First-principles data

| formula | symmetry | system | measured | theory | work function [eV] |
|---|---|---|---|---|---|
| (211) CaPd3Se4 surface | Pm-3n | - | - | r2SCAN | 5.35 |
| (0001) In2Se surface | P-3m1 | - | - | r2SCAN+rVV10 | 3.81 |
| (210) Fe3Pd surface | Fm-3m | - | - | r2SCAN | 4.15 |
| (101) TaGa2Al surface | I4/mmm | - | - | r2SCAN | 4.27 |
| (0001) Ti4Nb2HgB10O2 surface | P-6m2 | - | - | r2SCAN | 4.66 |
| (001) CaLa3Ga4 surface | Pmmn | different surface termination | - | r2SCAN+rVV10 | 2.56 |
| (42-1) Zr5Ge2 surface | C2/c | - | - | r2SCAN | 3.63 |
| (100) ScNi4Ge surface | F-43m | without spin polarization | - | r2SCAN | 3.66 |
| (103) Rh2InAl surface | P4/mmm | - | - | r2SCAN | 4.57 |
| (131) AcSnGe surface | Cmcm | - | - | r2SCAN | 3.20 |
| Zr4MoGe3 | I4/mcm | (001) surface | - | LDA | 4.06 |
| (041) HfZn surface | Cmcm | - | - | PBEsol | 4.28 |
| (10-10) Sc3InN2 surface | P6_3/mmc | - | - | r2SCAN | 3.24 |
| Nb3Cu | P4/nmm | (110) surface | - | r2SCAN | 4.53 |
| (110) Pt2GaO6 surface | P4_2/mnm | - | - | r2SCAN | 6.86 |
| (312) V6NiGe surface | Pm-3 | - | - | PBEsol | 4.08 |
| (100) IrSn3 surface | Cmce | - | - | r2SCAN | 4.72 |
| (211) ThFe4P2 surface | P4_2/mnm | - | - | r2SCAN | 3.71 |
| (01-12) Ti2TaGa2C2 surface | P-3m1 | - | - | r2SCAN | 3.92 |
| CoRh3 | P63/mmc | (10-10) surface | - | r2SCAN | 4.82 |
| (10-10) NaLu6Pt7 surface | R-3 | - | - | r2SCAN | 3.33 |
| (21-30) Hf5BSb3 surface | P6_3/mcm | - | - | r2SCAN | 4.16 |
| Zn2Sn5Te8 | R-3m | (0001) surface | - | r2SCAN | 6.02 |
| (10-10) CaRh3Ga2 surface | P6/mmm | - | - | PBEsol | 2.99 |
| Nd5NSe4 | C2/m | (31-2) surface | - | r2SCAN | 2.36 |
| Ba2AgSi3 | Fddd | (001) surface | - | r2SCAN | 1.69 |
| epsilon1-Cu3Ge | Pmmn | (010) surface | Cu3Ge (ε1, orthorhombic, Pmmn): work function = 4.47 eV (film, epitaxial on c-plane sapphire, average, calibrated against HOPG, KPFM) | r2SCAN | 4.83 |
| eta-Hf3N2 | R-3m | (01-12) surface | - | r2SCAN | 3.60 |
| (010) TaNiB surface | Cmcm | without spin polarization | - | r2SCAN | 5.06 |
| (001) MnIr2 surface | Cmcm | - | - | r2SCAN | 5.08 |
| (132) ScHf8TiN12 surface | C2/m | - | - | LDA | 3.17 |
| (11-26) Ca3Ag2Al7 surface | R-3m | - | - | r2SCAN | 3.64 |